We ran r²SCAN on Nb2CoZn3 [P6_3/mmc, no. 194] and found that its average Bader charge of Nb is 0.75 e, its average Bader charge of Co is -0.52 e and its average Bader charge of Zn is -0.33 e. We ran r2SCAN+rVV10 on Rb2Ag2ZrS4 [C222, no. 21] and found that its average Bader charge of Rb is 0.83 e, its average Bader charge of Ag is 0.28 e, its average Bader charge of Zr is 1.96 e and its average Bader charge of S is -1.05 e. We ran r2SCAN+rVV10 on Sr2MgPd4Bi3 [P-4m2] and found that its average Bader charge of Sr is 1.41 e, its average Bader charge of Mg is 1.47 e, its average Bader charge of Pd is -0.93 e and its average Bader charge of Bi is -0.19 e. We ran r2SCAN+rVV10 on BaPt2SnBi [P2_1/m, no. 11] and found that its average Bader charge of Ba is 1.30 e, its average Bader charge of Pt is -1.07 e, its average Bader charge of Sn is 0.52 e and its average Bader charge of Bi is 0.33 e. We ran r²SCAN on La5Zn2In5 [C2/m, no. 12] and found that its average Bader charge of La is 1.22 e, its average Bader charge of Zn is -0.55 e and its average Bader charge of In is -1.00 e. When Sr3InO [P6_3/mmc, no. 194] is calculated with r2SCAN+rVV10, the average Bader charge of Sr is 1.30 e, the average Bader charge of In is -2.37 e and the average Bader charge of O is -1.54 e. When Rb2TiBr2Cl4 [I4/mmm] is calculated with r2SCAN+rVV10, the average Bader charge of Rb is 0.88 e, the average Bader charge of Ti is 2.06 e, the average Bader charge of Br is -0.60 e and the average Bader charge of Cl is -0.65 e. We ran r²SCAN on PtAu14Sn [Amm2, no. 38] and found that its average Bader charge of Pt is -0.29 e, its average Bader charge of Au is -0.05 e and its average Bader charge of Sn is 0.96 e.